Calculated properties

monoclinic P21/c HfO₂ doped with 6.25% Ti on the cation sites (clamped to the polar phase's (111) plane at +2% biaxial strain, in its own lowest orientation, one quasi-random Hf30Ti2O64 cell) was studied in HSE06 on r2SCAN+rVV10 geometries (remark: not checked against measurements), where its calculated band gap (counting any defect levels) equals 4.86 eV.

Within HSE06 on r2SCAN+rVV10 geometries, Ca/O co-substituted wurtzite AlN (8.33% of cation sites Ca, 8.33% of anion sites O) (stress-free, one quasi-random Al44Ca4N44O4 cell) (remark: this method missed its lab check) is found to have a calculated band gap (counting any defect levels) of 4.63 eV.

Within HSE06 on r2SCAN+rVV10 geometries, the 16-formula-unit anatase TiO₂ cell containing 1 substitutional Ba_Ti and 2 interstitial H_i (lowest arrangement found, stress-free, space group C2) (remark: not checked against measurements) is found to have a calculated band gap of 3.64 eV.

Within r2SCAN+rVV10, the 180° polarization domain wall on (112̄0) in wurtzite-structure MgSe (the armchair inversion boundary, at -3% biaxial strain across the polar axis) (remark: not checked against measurements; small changes of the gap are unreliable) is found to have a calculated band gap (of a single domain, on the supercell's k-mesh) of 3.36 eV, a calculated band gap (with the walls, on the supercell's k-mesh) of 3.42 eV, a VBM position relative to the single-domain VBM of -0.02 eV and a conduction band minimum relative to that of a single domain of 0.05 eV.

a coherent rutile TiO₂/GeO₂ multilayer with periodic (001) stacking (5 and 1 cation planes in turn, stress-free, space group C2/m) was studied in HSE06 on r2SCAN+rVV10 geometries (remark: not checked against measurements), where its calculated band gap equals 3.38 eV.

Within HSE06 on r2SCAN+rVV10 geometries, vacancy-compensated Al-doped HfO₂ (monoclinic, P21/c) with 6.25% Al on cation sites and 1.56% vacancies on O sites (clamped to the polar phase's (111) plane at -1% biaxial strain, in its own lowest orientation, one quasi-random Hf30Al2O63 cell) (remark: not checked against measurements; the monoclinic phase is strongly distorted) is found to have a calculated band gap (counting any defect levels) of 6.01 eV.

Mg-Ti co-doped wurtzite GaN with 16.7% Mg and 16.7% Ti on the cation sites (stress-free, one quasi-random Ga32Mg8Ti8N48 cell, uniform polarization reversal through the layered hexagonal structure) was studied in HSE06 on r2SCAN+rVV10 geometries, where its calculated band gap (at the transition state) equals 2.08 eV.

Within DD-PBE0 on r2SCAN+rVV10 geometries, a coherent, periodic multilayer of rock-salt-type MgO and BeO with layers parallel to (111) (3 and 1 cation planes in turn, stress-free, space group C2/m) (remark: not checked against measurements; the rock-salt cell is probably only metastable) is found to have a calculated band gap of 7.99 eV.

Within G0W0@PBEsol on r2SCAN+rVV10 geometries, anatase-type tin dioxide (space group No. 141) (remark: not checked against measurements) is found to have a calculated band gap of 3.66 eV. In the lab, SnO2 (P42/mnm) shows a band gap of 3.5 eV (n-type electrode).

Mg-substituted polar orthorhombic ZrO₂ with Mg on 3.12% of cation sites and 1.56% of the O sites vacant to compensate it ((111) film at -1% biaxial strain, one quasi-random Zr31MgO63 cell) was studied in HSE06 on r2SCAN+rVV10 geometries (remark: not checked against measurements), where its calculated band gap (counting any defect levels) equals 5.15 eV.

MgO:Be (rock salt, 4 Be_Mg in 16 f.u.) (lowest arrangement found, stress-free, space group Pmn21) was studied in DD-PBE0 on r2SCAN+rVV10 geometries (remark: not checked against measurements), where its calculated band gap equals 8.06 eV.

wurtzite GaN with Mg on 25% of the cation sites and Nb on 12.5% of the cation sites (stress-free, one quasi-random Ga30Mg12Nb6N48 cell) was studied in HSE06 on r2SCAN+rVV10 geometries (remark: this method missed its lab check), where its calculated band gap (counting any defect levels) equals 2.38 eV.

Within HSE06 on r2SCAN+rVV10 geometries, Ti-alloyed polar Pca2₁ HfO₂ with Ti on 12.5% of cation sites ((001) film at +2% biaxial strain, one quasi-random Hf28Ti4O64 cell) (remark: not checked against measurements) is found to have a calculated band gap (counting any defect levels) of 4.64 eV.

the polar o-phase of ZrO₂ (Pca2_1) with Ge substituting 3.12% of the cations and 1.56% of the O sites left vacant without charge compensation (stress-free, one quasi-random Zr31GeO63 cell) was studied in HSE06 (remark: not checked against measurements), where its calculated band gap (counting any defect levels) equals 3.78 eV.

Within HSE06 on r2SCAN+rVV10 geometries, antipolar Pbca-ZrO₂ with 3.12% of the host cations replaced by aluminum and 3.12% by tantalum (stress-free, one quasi-random Zr30AlTaO64 cell) (remark: not checked against measurements) is found to have a calculated band gap (counting any defect levels) of 5.14 eV.

an SnS-type monolayer of SnSe (at -2% strain along the armchair axis with the other axis held, relaxed from a polar start) was studied in HSE06 on r2SCAN+rVV10 geometries (remark: not checked against measurements), where its calculated band gap equals 1.55 eV.